Compound & Symmetry & Case & Theory & Least pitch of two waveguides at 2000 nm [nm] \\
\hline
BaLaNb2O3N3 & P1 & gap: HSE06, wavelength: 2000, height: 400 & MPB, on r²SCAN with the gap of HSE06 & 1797 \\